Crystal; Space group; Case; Method; Remark; Result
GaPt3; I4/mcm; (101) surface plane, film 4.5 angstroms in thickness; TM; doubtful: the cells may differ in a second way, such as a distortion that only some of them made, so their differences needn't come from the stated change; work function 5.28 eV
Pt5Co4Fe; Pmmm; -; r2SCAN; -; volume 13.5 Å³ per atom
GaRh3; Pmmn; -; PET-OMat-S (machine-learned potential); -; lowest optical phonon at the zone centre (negative if imaginary) 102.3 cm⁻¹
PtNi; -; slab model of the (001) surface, t ≈ 8 Å, outermost Ni atoms replaced with Co; PBEsol; -; work function 5.37 eV